Calculated properties

formula; space group; system; theory; remark; result
BaPtIn5 intermetallic; P4/mmm, #123; neutral vacant In site (3-fold site), cell size N_atoms = 28; r2SCAN meta-GGA; -; density of states within about 0.4 eV of the Fermi level 0.402 states/eV per atom
Ca3Au2Zn9; C2/m; neutral Ca vacancy (next to 2 Au and 14 Zn), 28-atom cell, from the pure elements; r2SCAN meta-GGA; -; formation energy 2.6 eV
YZn2Ga2 intermetallic; P4/nmm, #129; (100) surface, film 6.1 angstroms in thickness; DFT (PBEsol); doubtful: the cells may differ in a second way, such as a distortion that only some of them made, so their differences needn't come from the stated change; density of states within about 0.2 eV of the Fermi level 0.346 states/eV per atom
(11-20) Cd3S2Te surface; P3m1, #156; film 10.7 angstroms in thickness; DFT-LDA; -; electron affinity 4.6 eV
Mo3NbS7Se; Cm, #8; neutral vacant Mo site (next to 6 S), cell size N_atoms = 24; r²SCAN+D3(BJ); doubtful: the cell, or its vacuum, may be too small for this result; density of states within about 0.4 eV of the Fermi level 0.142 states/eV per atom
B4GaP5; R3m, #160; neutral interstitial Ga, cell size N_atoms = 40; r²SCAN+SOC; doubtful: the average over energy may be far from the value at the Fermi level itself, and can even change the other way; density of states within about 0.4 eV of the Fermi level 0.070 states/eV per atom
RhNiZn2 intermetallic; Fm-3m, #225; (110) surface, film 8.2 angstroms in thickness; HSE06 hybrid DFT; -; work function 4.6 eV
Ga7AlP8; Pm; neutral P vacancy (site 4 of 6), 32-atom cell, from the pure elements; DFT (PBEsol); -; formation energy 3.6 eV